Simulation summary

r2SCAN run on Mg5Au (space group Cmcm) finished: reflectivity (450 nm) = 84 %, reflectivity (550 nm) = 84 %, reflectivity (633 nm) = 85 %, reflectivity (650 nm) = 85 %
r2SCAN run on LaY2Zr (space group R3m) finished: reflectivity (450 nm) = 60 %, reflectivity (550 nm) = 60 %, reflectivity (633 nm) = 62 %, reflectivity (650 nm) = 61 %
r2SCAN run on Sr2IrGe2 (space group C2/m) finished: reflectivity (450 nm) = 40 %, reflectivity (550 nm) = 45 %, reflectivity (633 nm) = 42 %, reflectivity (650 nm) = 43 %
r2SCAN run on SrZn6Al4 (space group P-6m2) finished: reflectivity (450 nm) = 77 %, reflectivity (550 nm) = 79 %, reflectivity (633 nm) = 77 %, reflectivity (650 nm) = 77 %
r2SCAN run on Pd8CuGe2 (space group Immm) finished: reflectivity (450 nm) = 56 %, reflectivity (550 nm) = 60 %, reflectivity (633 nm) = 63 %, reflectivity (650 nm) = 64 %
r2SCAN+U run on Sr3Fe2ScO9 (space group P-3m1) finished: reflectivity (450 nm) = 25 %, reflectivity (550 nm) = 18 %, reflectivity (633 nm) = 20 %, reflectivity (650 nm) = 20 %
r2SCAN run on FeIr2 (space group P-3m1) finished: reflectivity (450 nm) = 65 %, reflectivity (550 nm) = 68 %, reflectivity (633 nm) = 73 %, reflectivity (650 nm) = 74 %
r2SCAN run on Os2MnAl (space group Fm-3m) finished: reflectivity (450 nm) = 57 %, reflectivity (550 nm) = 58 %, reflectivity (633 nm) = 56 %, reflectivity (650 nm) = 56 %
r2SCAN run on Pd8In2Sb (space group C2/m) finished: reflectivity (450 nm) = 48 %, reflectivity (550 nm) = 54 %, reflectivity (633 nm) = 59 %, reflectivity (650 nm) = 59 %
r2SCAN run on Ti4AsN3 (space group P63/mmc) finished: reflectivity (450 nm) = 54 %, reflectivity (550 nm) = 66 %, reflectivity (633 nm) = 69 %, reflectivity (650 nm) = 70 %
r2SCAN run on CaPd3P (space group P4/nmm) finished: reflectivity (450 nm) = 51 %, reflectivity (550 nm) = 52 %, reflectivity (633 nm) = 49 %, reflectivity (650 nm) = 50 %
r2SCAN run on AcMgTlH (space group P4/nmm) finished: reflectivity (450 nm) = 59 %, reflectivity (550 nm) = 51 %, reflectivity (633 nm) = 47 %, reflectivity (650 nm) = 46 %
r2SCAN run on Sr2RhCuZn6 (space group Fm-3m) finished: reflectivity (450 nm) = 52 %, reflectivity (550 nm) = 43 %, reflectivity (633 nm) = 45 %, reflectivity (650 nm) = 46 %
r2SCAN run on Y3Cu2Zn9 (space group Immm) finished: reflectivity (450 nm) = 54 %, reflectivity (550 nm) = 58 %, reflectivity (633 nm) = 67 %, reflectivity (650 nm) = 68 %
r2SCAN run on Ca3Hg2 (space group P4/mbm) finished: reflectivity (450 nm) = 74 %, reflectivity (550 nm) = 74 %, reflectivity (633 nm) = 76 %, reflectivity (650 nm) = 76 %
r2SCAN run on Sr2Pt3InSi4 (space group P-4m2) finished: reflectivity (450 nm) = 41 %, reflectivity (550 nm) = 43 %, reflectivity (633 nm) = 55 %, reflectivity (650 nm) = 57 %
r2SCAN run on Sr2Rh2Zn (space group Immm) finished: reflectivity (450 nm) = 43 %, reflectivity (550 nm) = 46 %, reflectivity (633 nm) = 48 %, reflectivity (650 nm) = 49 %
r2SCAN run on Nb4SnC2Sb (space group P-6m2) finished: reflectivity (450 nm) = 48 %, reflectivity (550 nm) = 51 %, reflectivity (633 nm) = 54 %, reflectivity (650 nm) = 56 %
r2SCAN run on ZrAgB (space group P-3m1) finished: reflectivity (450 nm) = 47 %, reflectivity (550 nm) = 50 %, reflectivity (633 nm) = 62 %, reflectivity (650 nm) = 64 %
r2SCAN run on BaMgPtZn2 (space group Imm2) finished: reflectivity (450 nm) = 51 %, reflectivity (550 nm) = 62 %, reflectivity (633 nm) = 70 %, reflectivity (650 nm) = 71 %
r2SCAN run on Ca2Mg6In3 (space group P-62m) finished: reflectivity (450 nm) = 62 %, reflectivity (550 nm) = 63 %, reflectivity (633 nm) = 65 %, reflectivity (650 nm) = 67 %
r2SCAN+rVV10 run on NiCo3Te8 (space group R-3m) finished: reflectivity (450 nm) = 41 %, reflectivity (550 nm) = 48 %, reflectivity (633 nm) = 48 %, reflectivity (650 nm) = 47 %
r2SCAN run on Sc2Pt2In3Al (space group Cm) finished: reflectivity (450 nm) = 49 %, reflectivity (550 nm) = 51 %, reflectivity (633 nm) = 55 %, reflectivity (650 nm) = 55 %
r2SCAN run on Mg5Ga6 (space group Cmmm) finished: reflectivity (450 nm) = 66 %, reflectivity (550 nm) = 61 %, reflectivity (633 nm) = 64 %, reflectivity (650 nm) = 63 %
r2SCAN run on Ca2Pd6ZnB (space group R-3m) finished: reflectivity (450 nm) = 54 %, reflectivity (550 nm) = 57 %, reflectivity (633 nm) = 60 %, reflectivity (650 nm) = 59 %
r2SCAN run on Hf2MnB2 (space group P4/mbm) finished: reflectivity (450 nm) = 55 %, reflectivity (550 nm) = 50 %, reflectivity (633 nm) = 47 %, reflectivity (650 nm) = 47 %
r2SCAN run on La2PdCu6Al3 (space group P2/m) finished: reflectivity (450 nm) = 48 %, reflectivity (550 nm) = 47 %, reflectivity (633 nm) = 57 %, reflectivity (650 nm) = 60 %
r2SCAN run on Mg5Au4Zn (space group P4/mmm) finished: reflectivity (450 nm) = 87 %, reflectivity (550 nm) = 88 %, reflectivity (633 nm) = 88 %, reflectivity (650 nm) = 88 %
r2SCAN run on PtAuSb (space group C2/m) finished: reflectivity (450 nm) = 56 %, reflectivity (550 nm) = 65 %, reflectivity (633 nm) = 68 %, reflectivity (650 nm) = 69 %
r2SCAN run on Ti3B3N (space group Cmcm) finished: reflectivity (450 nm) = 50 %, reflectivity (550 nm) = 55 %, reflectivity (633 nm) = 54 %, reflectivity (650 nm) = 53 %
r2SCAN run on La2Ni4AgP3 (space group P-4m2) finished: reflectivity (450 nm) = 45 %, reflectivity (550 nm) = 46 %, reflectivity (633 nm) = 45 %, reflectivity (650 nm) = 45 %
r2SCAN run on Mg2AgAl2 (space group C2/m) finished: reflectivity (450 nm) = 80 %, reflectivity (550 nm) = 80 %, reflectivity (633 nm) = 79 %, reflectivity (650 nm) = 78 %